{"formula": "RuCu3", "sg": "Pm-3m, No. 221", "xc": "hybrid DFT (HSE06)", "lowest zone-center optical phonon frequency (negative if imaginary) [cm⁻¹]": 161.1}
{"formula": "IrPtSn4", "sg": "P4/mmm, No. 123", "case": "-0.8% biaxial strain parallel to (001)", "xc": "SG4", "lowest zone-center optical phonon frequency (negative if imaginary) [cm⁻¹]": 89.95}
{"formula": "t-zirconium oxide", "case": "+1% [001] uniaxial strain", "xc": "DFT (r2SCAN)", "lowest zone-center optical phonon frequency (negative if imaginary) [cm⁻¹]": 94.94, "direction-averaged lattice contribution to the thermal conductivity at 300 K [W m⁻¹ K⁻¹]": 5.187, "in-plane (⊥ c) lattice thermal conductivity at 300 K [W m⁻¹ K⁻¹]": 5.774, "c-axis lattice thermal conductivity at 300 K [W m⁻¹ K⁻¹]": 4.013, "Tr(κ_L)/3 at 300 K with zero isotopic mass variance [W m⁻¹ K⁻¹]": 5.204, "expt.": "unstrained ZrO2 (P42/nmc): thermal conductivity = 2.3 W/(m K) (TZP ceramic); unstrained ZrO2 (tetragonal (Y-TZP), P42/nmc): thermal conductivity = 3 W/(m K) (ceramic, yttria-stabilised); unstrained ZrO2 (tetragonal, P42/nmc): thermal conductivity = 2.5 W/(m K) (ceramic, 293 K, Y2O3-stabilised (Y-TZP))"}
{"formula": "aluminium nitride (AlN)", "sg": "F-43m, No. 216", "case": "strained +3.6% in shear between [001] and [110]", "xc": "DFT (r2SCAN)", "lowest zone-center optical phonon frequency (negative if imaginary) [cm⁻¹]": 648.8}